Calculated properties

Calculations on the point defect Mo_{Si} in c-Si (charge -1, spin 1/2, about D2d symmetry, nucleus: Si with 4 Si at 2.35 to 2.36 Å, 7.71 Å from the atom with the most spin, mean of 4 alike) with r²SCAN on HSE06 geometries yield a net spin on the atom (in its Voronoi cell) of 0.001 electrons. Calculations on the point defect Pt_{i} in low quartz (SiO2) (charge +1, spin 1/2, about C2 symmetry, nucleus: Si with 4 O at 1.60 to 1.64 Å, 3.28 Å from the atom with the most spin, mean of 2 alike) with r²SCAN on HSE06 geometries yield a net spin on the atom (in its Voronoi cell) of 0.000 electrons. With r²SCAN on HSE06 geometries, we obtain for the point defect Ni_{Hf} in monoclinic HfO2 (space group P21/c, no. 14) (charge +2, spin 1, about C1 symmetry, nucleus: Hf with 7 O at 2.02 to 2.33 Å, 2.33 Å from the atom with the most spin) (remark: a lower, rearranged state exists) a net spin on the atom (in its Voronoi cell) of -0.020 electrons. With HSE06, we obtain for the point defect Zn_{Si} in 4H-SiC (4H polytype, charge +1, spin 3/2, on the hexagonal site of Si, about C3v symmetry, nucleus: Si with 4 C at 1.87 to 1.88 Å, 1.87 Å from the atom with the most spin, mean of 3 alike) a net spin on the atom (in its Voronoi cell) of 0.006 electrons, a net s spin on the atom (in its PAW sphere) of -0.002 electrons, a net p spin on the atom (in its PAW sphere) of -0.003 electrons and a net d spin on the atom (in its PAW sphere) of 0.008 electrons.